Simulation summary

At the detailed balance with unit sticking on optB88-vdW//rev-vdW-DF2 level, Al(CH3)F2 adsorbed on Rh(100) (remark: the same calculation in rev-vdW-DF2 missed its lab check on binding energies; some starts fell apart, so it may be short-lived) shows a lg(k_des/s⁻¹) at T = 200 °C of 3.1, a lg(k_des/s⁻¹) at T = 300 °C of 5.4 and a lg(k_des/s⁻¹) at T = 400 °C of 6.9.